First-principles data

(110) ordered HgS0.5Se0.5 surface [Pmc21], 7.4 Å thick by LDA => E_vac − E_VBM 5.61 eV
(101) tetragonal PtS surface, 15.1 Å thick by r2SCAN => surface energy γ 0.92 J/m²
(100) MgZn2SeTe2 surface [Imm2], 6.4 Å thick by PBEsol => surface energy γ 0.36 J/m²
Hf2Zr2NbN5 [R3m], Ti substituting for Zr (site 2 of 2), 25% Ti by PBE => electronic density of states near the Fermi level (within about 0.4 eV) 0.354 states/eV per atom
FeB-type HfSi, neutral Si vacancy (V_Si), 32-atom host supercell, Hf-rich regime by SevenNet-l3i5 (machine-learned potential) => defect formation enthalpy ΔHf 0.26 eV
SnZn3O4 [Cm] by PBEsol => hole conductivity effective mass (directional harmonic mean) 2.751 m_0
Ti2CTe2 [Fmmm] by rev-vdW-DF2 => V/N 22.4 A^3/atom
high-temperature clinoenstatite (MgSiO3) [C2/c], (001) surface, 9.8 Å film by MACE-MPA-0 (machine-learned potential) => surface energy γ 1.07 J/m²
Zr2GeSiO8 [I-4], Y replacing Zr (Y_Zr) (site 1 of 2), site fraction 1/4 by MACE-MPA-0 (machine-learned potential) => energy of substitution 1.68 eV
(010) CoNi3Si2 surface [P21/m], 7.3 Å thick by PBEsol => WF 5.05 eV
hexagonal YSi2 by PBE => electronic density of states near the Fermi level (within about 0.4 eV) 0.516 states/eV per atom
Nb by PBE => length of lattice vector a 3.310 angstrom, crystal density 8.511 g/cm3, avg. NN distance rNN 2.866 angstrom, minimum atomic pair distance r_min 2.866 angstrom; vs experiment: a = 3.3 Å (bcc, 273 K), density = 8.58 g/cm³ (bcc, 293 K, X-ray diffraction)
(10-10) Mg2CdO3 surface [P-3m1], 10.6 Å thick by HSEsol => E_vac − E_VBM 4.22 eV
SiGeN2O [Cc] by r2SCAN => V/N 12.8 A^3/atom
GeSSe, 2D slab by HSE03 => computed max. energy gap near EF 0.579 eV, computed HOMO-LUMO gap 0.579 eV
TiSe2, neutral Se vacancy (V_Se) in a sheet, 36-atom host supercell, Ti-rich regime by PET-OMat-S (machine-learned potential) => defect formation enthalpy ΔHf -0.30 eV
TaPt3SSe7 [P3m1], neutral S antisite on the Se site (S_Se) (site 5 of 7), supercell size: 36 atoms, reference: pure elements by PBE+D3(BJ) => defect formation enthalpy ΔHf -0.58 eV
(0001) Mn3Sn surface [P63/mmc], 8.6 Å thick by PBEsol (remark: doubtful: it includes the strain energy of another functional's geometry) => surface energy γ 1.89 J/m²
(100) KH2N surface [P42/ncm], 12.4 Å thick by r2SCAN => computed energy gap 2.53 eV
Cr4Mo3WN8 [P-3m1] by PET-OMat-S (machine-learned potential) => bulk modulus K 270 GPa
HfZr3C4 [Pm-3m], V substituting for Zr, 1 in 12 by r2SCAN+SOC (remark: doubtful: it includes the strain energy of another functional's geometry) => energy of substitution 1.98 eV
(001) FeB surface [Pnma], 7.9 Å thick by PBE => total magnetic moment per atom 0.81 Bohr magnetons per atom
In2GaAlO6 [P-6m2] by HSE06@PBE => computed max. energy gap near EF 3.473 eV, computed HOMO-LUMO gap 3.473 eV
(11-20) ZrMoN2 surface [P-6m2], 7.3 Å thick by PBEsol => WF 3.83 eV
stishovite (SiO2), (110) slab, 8.9 Å thick by r2SCAN => E_vac − E_VBM 8.09 eV; vs experiment: SiO2 (amorphous): ionisation energy = 9.4 eV
GaAl2As3, slab model of the (100) surface, slab thickness ca. 8 Å, Miller indices {110} referred to the underlying cubic lattice by PBEsol => conduction band minimum below the vacuum level 4.05 eV
SrH4O3 [Pmc21] by PBE+D3(BJ) => V/N 9.3 A^3/atom
chalcopyrite MgSiN2 [I-42d], neutral Si vacancy, 32-atom cell by PBE0 => computed HOMO-LUMO gap 2.534 eV, net spin magnetization integrated over the cell 4 Bohr magnetons, max. atomic spin moment ms 0.576 Bohr magnetons
ordered In4Se2.75S0.25 [Pm] by SevenNet-0 (machine-learned potential) (remark: doubtful: it relaxed to a cell whose proportions differ from the given one's by over 8%) => V/N 29.3 A^3/atom
cubic In2O3 by PBEsol => computed max. energy gap near EF 1.037 eV, computed HOMO-LUMO gap 1.037 eV; vs experiment: band gap = 2.9 eV (bixbyite, direct)
Ga4Al4P5As3 [Cm], Sn substituting for P (site 2 of 5), 1 in 10 by r2SCAN0 (remark: doubtful) => computed max. energy gap near EF 1.232 eV, net spin magnetization integrated over the cell 0.000 Bohr magnetons, max. atomic spin moment ms 0.000 Bohr magnetons
(11-20) Hg2Zn3S4Se surface [R3m], 5.9 Å thick by PBEsol => surface energy γ 0.34 J/m²